Within r2SCAN with HSE06 band edges, Cl incorporated on the O sublattice in Au2O3 (gold oxide) [Fdd2] (Wyck. 8a, frac. coords. 0 0 0.06) is found to have a (0/+1) donor level above the valence band of 1.67 eV and a (0/+1) donor level below the conduction band of 0.84 eV.

Within DD-RSH-CAM, F on S's site in NaS2 [I-42d] (site 16e at 0.03 0.25 0.3) (remark: further charges may be stable) is found to have a (0/+1) donor level above the valence band of 0.45 eV, a (0/+1) donor level below the conduction band of 3.65 eV, a (-1/0) acceptor level above the valence band of 1.91 eV and a (-1/0) acceptor level below the conduction band of 2.18 eV.

A Ga vacancy in BiGaIr2S6 (bismuth gallium iridium sulfide) [P2_1/m] was studied in DFT-HSE06, where its (-1/0) acceptor level above the valence band equals 0.22 eV, its (-1/0) acceptor level below the conduction band equals 1.42 eV, its (-2/-1) double acceptor level above the valence band equals 0.80 eV, its (-2/-1) double acceptor level below the conduction band equals 0.85 eV, its (-3/-2) triple acceptor level above the valence band equals 1.10 eV and its (-3/-2) triple acceptor level below the conduction band equals 0.54 eV.

Within DFT-HSE06, a H interstitial defect in K2SrP4O12 [I-4] is found to have a (-1/+1) transition level above the valence band of 4.42 eV and a (-1/+1) transition level below the conduction band of 3.22 eV.

F incorporated on the S sublattice in Rb2Hg3S4 (rubidium mercury sulfide) [Ibam] was studied in r2SCAN+rVV10 with HSE06 band edges, where its (-1/+1) transition level above the valence band equals 1.52 eV and its (-1/+1) transition level below the conduction band equals 1.21 eV.

Within DFT-HSE06, Cl incorporated on the O sublattice in scheelite-type BaMoO4 is found to have a (0/+1) donor level above the valence band of 3.56 eV and a (0/+1) donor level below the conduction band of 2.02 eV.

Within r2SCAN with HSE06 band edges, a Zn antisite on the S site in ZnSc2S4 (zinc scandium sulfide) [Fd-3m] is found to have a (+1/+2) double donor level above the valence band of 1.50 eV, a (+1/+2) double donor level below the conduction band of 0.07 eV, a (0/+1) donor level above the valence band of 1.55 eV and a (0/+1) donor level below the conduction band of 0.02 eV.

A Li vacancy in Li5TlO4 (lithium thallium oxide) [P4_2/nmc] (Wyckoff position 4d (0.25, 0.25, 0.15)) was studied in r2SCAN with HSE06 band edges (remark: further charges may be stable), where its (-1/0) acceptor level above the valence band equals 1.11 eV and its (-1/0) acceptor level below the conduction band equals 2.19 eV.

An O vacancy in C2H4CdN8O2 [P-1] (Wyck. 2i, x/a = 0.15, y/b = 0.42, z/c = 0.7) was studied in r2SCAN+rVV10 with HSE06 band edges, where its (0/+2) transition level above the valence band equals 1.64 eV and its (0/+2) transition level below the conduction band equals 3.21 eV.

Within DFT-r2SCAN, a F interstitial defect next to Zn incorporated on the In sublattice in bixbyite In2O3 [Ia-3] (remark: Zn_In–F_i can rearrange into a lower defect) is found to have a (-2/-1) double acceptor level above the valence band of 1.02 eV.

Li incorporated on the Ca sublattice in CaSi2O5 [P-1] (Wyck. 2i, x/a = 0.11, y/b = 0.53, z/c = 0.21) was studied in DFT-HSE06 (remark: further charges may be stable), where its (-1/0) acceptor level above the valence band equals 0.83 eV and its (-1/0) acceptor level below the conduction band equals 6.10 eV.

Within r2SCAN with HSE06 band edges, C incorporated on the O sublattice in LiNbO3-type LiTaO3 (remark: further charges may be stable) is found to have a (-2/+4) transition level above the valence band of 3.40 eV and a (-2/+4) transition level below the conduction band of 1.98 eV.